{"formula": "Si2Cl6* → SiCl2SiCl3* + Cl* step on a CoSi(100) slab with Co/Si termination and 2.6 Me-amd per nm² already adsorbed", "case": "1.56 nm² cell, Me-amd: N,N'-dimethylacetamidinate", "xc": "RPBE//rev-vdW-DF2", "remark": "the saddle has no imaginary mode on a rigid slab; the reactant is unbound in this method, so this means little", "activation energy from the adsorbed reactant [eV]": 0.10}
{"formula": "decomposition of SiH3CH3* to SiH2CH3* + H* over silicon-terminated tetragonal WSi2(112) with preadsorbed tungsten (18.5 atoms/nm²)", "case": "1.24 nm² surface supercell", "xc": "optB88-vdW//rev-vdW-DF2", "remark": "not checked against measurements; an adsorbed state may be short-lived; it may split as it lands; the layer is metastable", "reaction energy relative to isolated adsorbed species, without coadsorbate interactions [eV]": -1.08}
{"formula": "reaction AlCl3* → AlCl2* + Cl* on Al-terminated γ-TiAl(110) precovered with 7.3 Br per nm²", "case": "1.37 nm² surface supercell", "xc": "rev-vdW-DF2", "remark": "the layer has a lower arrangement that the search missed; the saddle has no imaginary mode on a rigid slab; the surface itself rearranges; the layer rearranges into a lower form than its reference; may include a further rebuilding of the surface", "Al-Cl bond length in the transition state (breaking bond) [Å]": 3.01, "Bader charge on the adsorbate in the transition state (net) [e]": -0.12, "change in forward activation energy on including zero-point energy [eV]": -0.01}
{"formula": "zircon-type ZrSiO4", "case": "N_O–Al_Si complex, charge +3, spin 1/2, about C1 symmetry, nucleus: Si with 4 O at 1.62 to 1.64 Å, 3.04 Å from the atom with the most spin", "xc": "PBEsol on HSE06 geometries", "Voronoi spin population of the atom [electrons]": 0.001}
{"formula": "ZB indium phosphide", "case": "O_P–Be_In complex, charge 0, C3v symmetry, local vibrational mode: the 4th highest of 8, mostly of atoms other than the defect's Be and O", "xc": "r2SCAN", "remark": "may lie within the host's longitudinal optical band", "harmonic wavenumber ν̃ [cm^-1]": 346}
{"formula": "monoclinic HfO2", "sg": "P21/c", "case": "S on O's site next to Y on Hf's site, charge 0, spin 1/2, on the O site with 3 Hf at a mean 2.08 Å, about C1 symmetry, nucleus: S with 2 O at 2.35 to 2.56 Å, 3 Hf at 2.44 to 2.76 Å and 1 Y at 2.90 Å, part of the defect and with the most spin", "xc": "r2SCAN on HSE06 geometries", "remark": "this charge is never the stable one", "e²Qq/h of ³³S [MHz]": -29.2, "Voronoi spin population of the atom [electrons]": 0.541}
{"formula": "a-Mo72Si18N10", "case": "melt-quenched, static structure", "xc": "PBEsol + Kubo-Greenwood", "remark": "the same calculation in r2SCAN missed its lab check on glasses; quenched so fast that a real film may be bonded otherwise; a learned potential made the glass", "electrical resistivity in the T → 0 limit [uOhm cm]": 137}
{"formula": "hydrogen interstitial defect in amorphous In-Sn-Zn oxide of metal composition In:Sn:Zn = 3:1:2", "xc": "DD-PBE0 + transition-state theory with r2SCAN prefactors", "remark": "a learned potential made the glass; the activation energy is too high, to judge by measurements on In-Ga-Zn oxides", "sample-to-sample standard deviation of the diffusion activation energy, charge +1, 100–400 °C [eV]": 0.07}
{"formula": "amorphous In-Ga oxide (In:Ga = 1:1)", "case": "O atom (bonded to 1 In and 2 Ga; 3.45 Å from the defect) at an O vacancy holding one H (charge -1; as H on metal; the missing O was bonded to 3 In and 1 Ga; nearest metals Ga at 1.7 Å, In at 2.0 Å, In at 2.4 Å, In at 2.7 Å and In at 2.9 Å)", "xc": "HSE06 on r2SCAN geometries", "remark": "such values missed their lab check; a learned potential made the glass; the structure isn't a minimum in HSE06; it may ionize in a larger cell; metals trap two of the electrons, and in HSE06 such forms are almost never as stable as charge +1; the sign means little, as η is near 1", "¹⁷O quadrupolar coupling constant C_Q [MHz]": 4.90}
{"formula": "a-SiOₓ with x = 1.75 and one extra Mo atom", "case": "ground-state site in each structural model, averaged over models", "xc": "r2SCAN+rVV10 on r2SCAN geometries", "remark": "not checked against measurements; the glass is a bond-switching model", "(2+/+) level relative to the valence band maximum [eV]": 0.69, "(+/0) level relative to the valence band maximum [eV]": 2.14}
{"formula": "amorphous Ga-Zn oxide (Ga:Zn = 1:1)", "case": "Zn atom (bonded to 4 O; 2.90 Å from the defect) at interstitial H (charge +1; as a hydroxyl; nearest metals Ga at 2.4 Å, Ga at 2.4 Å, Zn at 2.5 Å, Zn at 2.6 Å and Zn at 2.9 Å)", "xc": "HSE06 on r2SCAN geometries", "remark": "such values missed their lab check; a learned potential made the glass", "⁶⁷Zn quadrupole coupling C_Q (eQV_zz/h) [MHz]": 26.9}
{"formula": "gaseous Te(NH2)(NEt2)", "case": "name: amido(diethylamido)tellurium", "xc": "binary-encounter-Bethe (BEB) theory on Hartree-Fock orbitals with an ωB97M-V threshold", "remark": "this method missed its lab check", "maximum total ionisation cross section by electron impact [Å²]": 20.1}
{"formula": "Si", "sg": "Fd-3m", "case": "Se on Si's site at the 30° Shockley partial, Burgers vector 1/6⟨112⟩, line along ⟨110⟩, glide plane (111), core structure: glide set, with its core atoms paired along the line, one defect per 15.4 Å of line", "xc": "r2SCAN", "distance between Se and its closest neighboring atom at the core, charge 0 [Å]": 2.34, "Löwdin charge on Se at the dislocation core in charge state 0 [e]": -0.11, "distance r from the core center, most stable site, charge state 0 [Å]": 1.4, "excess Voronoi cell volume in the defect-free core at its preferred segregation site (charge state 0) [%]": 8.2}
{"formula": "unpassivated (110) face of rutile-structured GeO2", "case": "ordered monolayer of the carboxylic acid C5H10O2 (R-COOH → RCOO* + H*, R = butyl, H* on a surface anion), surface density 3.74 molecules per nm², 2 in each cell", "xc": "rev-vdW-DF2", "remark": "this kind of calculation missed its lab check; sensitive to the slab's thickness; such tilts were far too large", "mean tilt angle θ of the tails relative to the surface normal [deg]": 56}
{"formula": "the aqueous cleavage of the Ge-O bond of Ge(OH)-OGeOH (a cluster model of GeO) by HF with H3O⁺", "case": "3 further explicit waters, etchant at 1 mol/L, its parts already together, associative path", "xc": "PBE0-D3(BJ)/SMD//B3LYP-D4", "remark": "this method missed its lab check", "ΔG‡(25 °C, largest rise from reactants or any earlier minimum) [kJ mol⁻¹]": 30.8, "log10 of the Eyring rate constant per bond (s⁻¹) at 25 °C and 1 M preassociated etchant": 7.4}
{"formula": "dimerized Ge(100)-(2×1), θ(H) = 1 ML, one H on every dimer atom", "case": "reaction Ge-H* + AlCl3 → Ge-AlCl2* + HCl (ligand exchange on a hydrogen-ended surface), surface cell area 1.28 nm²", "xc": "HSE06-D3(BJ)//r2SCAN+rVV10", "remark": "not checked against measurements; other bonds change too", "reaction energy from separated reactants to separated products [eV]": 0.52, "ΔE_rxn from the separated reactants to the adsorbed products, prior to desorption [eV]": -0.09, "energy cost of desorbing the gaseous product from the surface [eV]": 0.61}
{"formula": "the reaction Me-amd* → CH3NC(CH3)NCH2* + H* on Al/Ru-terminated RuAl(110)", "case": "Me-amd: N,N'-dimethylacetamidinate", "xc": "harmonic transition-state theory on RPBE//rev-vdW-DF2", "log10 kf(200 °C) in s⁻¹": 5.4, "log10 kf(300 °C) in s⁻¹": 6.7, "log10 kf(400 °C) in s⁻¹": 7.5, "log10 of the reverse rate coefficient in s⁻¹ per surface site at 300 °C, for unit coverages of the reacting species": 4.4}
{"formula": "clean TiN(100) surface", "case": "surface Ti atom (bonded to 5 N, and to F of the adsorbate; 0.1 Å below the adsorbate-free surface's top heavy atom) beside intact adsorbed CH3F, adsorption density 0.86 nm⁻²", "xc": "r2SCAN on r2SCAN+rVV10 geometries", "ground-state Bader charge of Ti [e]": 1.85, "net Bader charge of the core-ionized titanium atom, core-hole charge included [e]": 1.48}
{"formula": "amorphous In-Ga-Zn-O (In:Ga:Zn = 5:1:3)", "case": "metal with a share of the trapped electrons at an O vacancy holding one H (charge -1; with two electrons trapped on metals)", "xc": "HSE06 ΔSCF on r2SCAN geometries", "remark": "not checked against measurements; a learned potential made the glass; most sites may ionize in a larger cell; most sites are probably less stable than at charge +1", "1σ spread of the Ga 2p core-level binding-energy shift over 4 sites where that atom is Ga [eV]": 0.30, "1σ spread of the In 3d core-level binding-energy shift over 30 sites where that atom is In [eV]": 0.20}
{"formula": "the gas-phase ligand exchange SiHCl(CH3)2 + Al(CH3)3 → SiH(CH3)3 + Al(CH3)2Cl", "xc": "ωB97X-D3(BJ)", "Si–Cl interatomic distance for the bond that reacts in the first reactant [Å]": 2.07, "Mayer bond index for the Si-Cl bond that reacts in the first reactant": 1.10, "Hirshfeld partial charge on the Si atom of the first reactant [e]": 0.37, "separation between the Al and C atoms of the second reactant's reacting bond [Å]": 1.96, "Al–C Mayer bond order in the second reactant (reacting bond)": 1.05, "charge on the aluminum centre in the second reactant by Hirshfeld partitioning [e]": 0.59}
{"formula": "(110) MgF2", "case": "ligand transfer F* + AlCl2(CH3) → Cl* + AlFCl(CH3), which hands Cl to a top Mg atom (originally bonded to 5 F), surface unit cell of 1.58 nm²", "xc": "RPBE//r2SCAN+rVV10", "remark": "not checked against measurements", "energy of the most stable bound configuration located relative to reactants at infinite separation [eV]": -0.94}
{"formula": "amorphous In-Ga-Zn-O (In:Ga:Zn = 3:1:1)", "case": "O atom (bonded to 2 In and 1 Ga; 3.43 Å from the defect) at interstitial H (charge -1; as H on metal; nearest metals In at 1.8 Å, In at 2.0 Å, Ga at 3.2 Å, Zn at 3.3 Å and Ga at 3.5 Å)", "xc": "r2SCAN", "remark": "such values missed their lab check; a learned potential made the glass; usually not the lowest form at this charge", "¹⁷O quadrupolar coupling constant C_Q [MHz]": 3.74, "electric-field-gradient (EFG) asymmetry η": 0.56}
{"formula": "S_1 on Ir(111)", "xc": "r2SCAN+rVV10", "remark": "this method missed its lab check on barriers", "hopping diffusion barrier E_hop along the lowest-barrier direction [eV]": 0.711}
{"formula": "AlN(0001)-2x2 (clean, with Al adatoms)", "case": "reaction AsH3(g) → AsH2* + H* (dissociative adsorption; AsH2 goes to the Al rest atom and H to the Al adatom) at an adatom and the nearest rest atom (bare Al and bare Al), 1.00 nm² surface cell", "xc": "r2SCAN+rVV10", "outward dipole moment of the cell at the transition state relative to the unreacted surface [e Å]": 0.11, "Hirshfeld atomic charge q of the As reaction center at the transition state [e]": 0.08, "Hirshfeld atomic charge q of the H reaction center at the transition state [e]": -0.05}
{"formula": "ditantalum nitride", "sg": "P-31m", "case": "Na_Ta center", "xc": "PBEsol on r2SCAN geometries", "remark": "not checked against measurements", "defect formation energy of dissolved Na, chemical potentials fixed by bulk Na and bulk Ta [eV]": 2.58}
{"formula": "reaction Hf(N(CH3)2)3(Cp)* → Hf(cyclo[CCHCHCHCH])(N(CH3)2)3* + H* on Hf/N-terminated HfN(100)", "xc": "optB88-vdW//rev-vdW-DF2", "remark": "this method puts whole depositions too far uphill; an adsorbate's ring lies on the surface, and has nearly left its metal", "reaction energy relative to isolated adsorbed species, without coadsorbate interactions [eV]": -1.40}
{"formula": "InAl7N8", "sg": "Cm", "case": "interstitial Au, an ordered alloy, with the pure elements as reservoirs", "xc": "r2SCAN with HSE06 band edges", "remark": "a lower state may be missing; not checked against measurements", "formation energy for EF in the middle of the band gap [eV]": 6.16, "equilibrium charge state for a mid-gap Fermi level [e]": 1}
{"formula": "an O vacancy with added S near the interface of amorphous SiO2 on amorphous InGaZnO4", "case": "3.3 Å into the amorphous InGaZnO4 from interface 1", "xc": "HISS", "remark": "one site in one model; includes a wider rearrangement of the stack; a lower structure may be missing; not checked against measurements", "dissociation energy for release of a free S atom, defect charge q = +2 in both initial and final states [eV]": 1.48}
{"formula": "cubic scandium oxide", "sg": "Ia-3", "case": "Mo_Sc center, site 8a, first coordination shell 6 × O, average site–O distance 2.12 Å", "xc": "r2SCAN", "remark": "the spin is unsure", "number of singly occupied orbitals in the -2 charge state": 1}
{"formula": "amorphous In-Ga-Zn-O (In:Ga:Zn = 2:3:1)", "case": "O atom (bonded to 2 In and 1 Ga; 2.94 Å from the defect) at an O vacancy holding one H (charge -1; as H on metal; the missing O was bonded to 1 In and 2 Ga; nearest metals Ga at 1.7 Å, In at 1.8 Å, Ga at 2.1 Å, Ga at 3.0 Å and Ga at 3.5 Å)", "xc": "r2SCAN", "remark": "not checked against measurements; a learned potential made the glass; the structure isn't a minimum in HSE06; metals trap two of the electrons, and in HSE06 such forms are almost never as stable as charge +1; includes a lasting rearrangement of the glass; without the cell's charged background, about 0.2 eV higher per unit of positive charge; with the core hole its sign may differ", "O 1s binding energy shift without final-state effects, relative to the O average in the defect-free film [eV]": -0.34, "initial-state contribution to the O 1s binding energy shift, referenced to the same atom with no defect present [eV]": 0.03}
{"formula": "HfSiO4", "sg": "I41/amd", "case": "N on O's site next to P on Si's site, charge +1, spin 1/2, about Cs symmetry", "xc": "DD-PBE0 on HSE06 geometries", "total hafnium spin population [electrons]": -0.01, "total nitrogen spin population [electrons]": 0.84, "total oxygen spin population [electrons]": 0.16, "total phosphorus spin population [electrons]": 0.01, "total silicon spin population [electrons]": 0.00}
{"formula": "encounter complex of Ru(C6H6) and HBr en route to the oxidative-addition product RuH(C6H6)Br in the gas phase", "case": "triplet state", "xc": "ωB97X-D3(BJ)", "Hirshfeld charge of the first reactant fragment [e]": -0.14, "net spin population on the first reactant fragment": 1.91}